compound	system	method	rise of the TiO2 (at 79.86 fs) [Å]	rise of the TiO2 (at 99.89 fs) [Å]	rise of the TiO2 (at 122.47 fs) [Å]
initially bare TiN(100), with N replaced by O at 5.6 per nm²	recoil ejection of TiO2 from the surface, 17.42 eV recoil along the outward surface normal applied to TiO2 as a unit, bridging ligands included, 3 Ti-N and 8 O-Ti surface bonds, Ti 0.27 Å beneath the topmost atom, 0.71 nm² supercell, T = 0 K, single MD trajectory	r²SCAN molecular dynamics	3.51	4.00	4.51